First-principles data

Formula; Space group; Case; Method; Remark; Result
monoclinic hafnium dioxide; -; Co_Hf defect, net spin moment: 3 μB for charge +2, 2 μB for charge +1, metastable defect configuration for charge +2; r²SCAN; "the same atoms are lower as another defect; the spin is unsure; one charge would lose its carrier to a band; the host also self-traps holes; such energies were too low in their lab check"; Franck-Condon photoionization energy for hole release from charge +2 0.45 eV
monoclinic zirconium oxide; -; F_i defect, net spin moment: 2 μB for charge +1, 1 μB for charge 0, metastable defect configuration for charge 0; DD-r²SCAN; "the same atoms are lower as another defect; the host also self-traps holes; such values missed their lab check"; Franck-Condon photoionization energy for hole release from charge +1 2.69 eV
zircon-type hafnium orthosilicate; -; V_O defect, total magnetic moment 0 μB for q = 0 and 1 μB for q = -1; r²SCAN; "one charge is never the lowest (negative U); such energies were too low in their lab check"; "E_opt (vertical), electron photoionization to the conduction band from charge -1 2.01 eV; vertical optical emission energy, defect to valence band, charge -1 before capture 3.98 eV"
wurtzite aluminum nitride; -; N_Al defect, total magnetic moment 1 μB for q = -1 and 2 μB for q = -2; DD-r²SCAN; such values missed their lab check; "E_opt (vertical), electron photoionization to the conduction band from charge -2 4.33 eV; vertical optical emission energy, defect to valence band, charge -2 before capture 2.32 eV"
c-silicon; -; (V_Si + Sb_Si) complex, net spin moment: 1 μB for charge 0, 0 μB for charge -1, metastable defect configuration for charge 0; HSE; "the spin is unsure; may be a broken-symmetry spin state; it has rearranged away from the named sites; a lower electronic state was found; such energies were too low in their lab check"; "E_opt (vertical), electron photoionization to the conduction band from charge -1 0.62 eV; vertical optical emission energy, defect to valence band, charge -1 before capture 0.52 eV"
HfZrO4; Pc; Cu on Hf's site, net spin 3 μB at charge +2 and 4 μB at charge +1, in a metastable form at charge +2; HSE; "the same atoms are lower as another defect; may be a broken-symmetry spin state; one charge is never the lowest (negative U); the spin is unsure; the host also self-traps holes; such energies were too low in their lab check"; Franck-Condon photoionization energy for hole release from charge +2 1.35 eV
α-quartz silicon dioxide; P3_221, no. 154; (V_O + Sn_Si) complex, total magnetic moment 1 μB for q = -1 and 0 μB for q = -2; HISS; "the same atoms are lower as another defect; such values missed their lab check"; "E_opt (vertical), electron photoionization to the conduction band from charge -2 2.36 eV; vertical optical emission energy, defect to valence band, charge -2 before capture 6.61 eV"
wurtzite zinc(II) oxide; -; (H_i + V_O) complex, net spin moment: 0 μB for charge +3, 1 μB for charge +2, metastable defect configuration for charge +3; HSE; "one charge is never the lowest (negative U); the pair isn't bound at some charges; such energies were too low in their lab check"; E_opt (vertical), electron photoionization to the conduction band from charge +2 2.51 eV
beta-Ga2O3; C2/m; Ag on Ga's site, on the Ga site with 6 O neighbours at a mean 2.00 Å, net spin 1 μB at charge -1 and 0 μB at charge -2; HISS; such values missed their lab check; E_opt (vertical), electron photoionization to the conduction band from charge -2 2.77 eV
hexagonal gallium(III) nitride; -; (H_i + Ge_Ga) complex, net spin moment: 1 μB for charge +1, 0 μB for charge 0, metastable defect configuration for charge 0; HSE; "one charge is never the lowest (negative U); the pair isn't bound at some charges; such energies were too low in their lab check"; "E_opt (vertical), electron photoionization to the conduction band from charge 0 1.59 eV; vertical optical emission energy, defect to valence band, charge 0 before capture 1.62 eV"
InGaZnO4; P2/m; vacancy of O next to a vacancy of O, with its cations ordered, on the O site with 2 Ga + 2 Zn neighbours at a mean 1.99 Å and the O site with 2 Ga + 2 Zn neighbours at a mean 1.99 Å, net spin 1 μB at charge +1 and 0 μB at charge 0, in a metastable form at charge +1; HSE; "one charge is never the lowest (negative U); such energies were too low in their lab check"; "E_opt (vertical), electron photoionization to the conduction band from charge 0 1.83 eV; vertical optical emission energy, defect to valence band, charge 0 before capture 1.19 eV"
4H-silicon carbide; -; Se_C defect, h configuration on the C sublattice, M(q = +2) = 0 μ_B, M(q = +1) = 1 μ_B; DD-r²SCAN; such values missed their lab check; "E_opt (vertical), electron photoionization to the conduction band from charge +1 1.64 eV; vertical optical emission energy, defect to valence band, charge +1 before capture 1.86 eV"
beta-silicon nitride; -; Ge_Si defect, total magnetic moment 0 μB for q = 0 and 1 μB for q = -1; HISS; "one charge is never the lowest (negative U); such values missed their lab check"; "E_opt (vertical), electron photoionization to the conduction band from charge -1 2.06 eV; vertical optical emission energy, defect to valence band, charge -1 before capture 4.56 eV"
diamond-cubic germanium; Fd-3m, no. 227; Mn_Ge defect, total magnetic moment 4 μB for q = -1 and 5 μB for q = -2; r²SCAN; such energies were too low in their lab check; "E_opt (vertical), electron photoionization to the conduction band from charge -2 0.11 eV; vertical optical emission energy, defect to valence band, charge -2 before capture 0.33 eV; Franck-Condon photoionization energy for hole release from charge -1 0.41 eV"
bixbyite In2O3; Ia-3; vacancy of In, on the In site with 6 O neighbours at a mean 2.19 Å, net spin 1 μB at charge 0 and 0 μB at charge -1; HSE; "one charge is never the lowest (negative U); a lower electronic state was found; such energies were too low in their lab check"; E_opt (vertical), electron photoionization to the conduction band from charge -1 1.88 eV
alpha-Al2O3; R-3c; P on Al's site, net spin 0 μB at charge 0 and 1 μB at charge -1; HSE; such energies were too low in their lab check; "E_opt (vertical), electron photoionization to the conduction band from charge -1 4.56 eV; vertical optical emission energy, defect to valence band, charge -1 before capture 3.56 eV"
zinc-blende indium(III) phosphide; -; V_P defect, total magnetic moment 0 μB for q = +1 and 1 μB for q = 0; HSE; "one charge is never the lowest (negative U); such energies were too low in their lab check"; "E_opt (vertical), electron photoionization to the conduction band from charge 0 0.48 eV; vertical optical emission energy, defect to valence band, charge 0 before capture 0.87 eV"
zinc-blende Si0.5Ge0.5; -; V_Ge defect, alloy with ordered site occupancy, spin-only moment 1 μ_B at charge state -1, 2 μ_B at charge state -2; r²SCAN; "the same atoms are lower as another defect; the spin is unsure; such energies were too low in their lab check"; "E_opt (vertical), electron photoionization to the conduction band from charge -2 0.25 eV; vertical optical emission energy, defect to valence band, charge -2 before capture 0.53 eV; Franck-Condon photoionization energy for hole release from charge -1 0.75 eV"